1. cubic diindium trioxide, Ti-O pair (Ti_In–O_i), charge +2, spin 1/2, on the In site with 6 O at a mean 2.19 Å, about C1 symmetry, nucleus: In with 6 O at 2.09 to 2.27 Å, 2.27 Å from the atom with the most spin: HSE06 hybrid DFT (remark: the isotropic part lacks core polarization) ¹¹⁵In HFC tensor principal value closest to zero -18.3 MHz, principal ¹¹⁵In hyperfine coupling constant of intermediate magnitude -19.6 MHz, largest-magnitude principal value of the ¹¹⁵In hyperfine tensor -21.0 MHz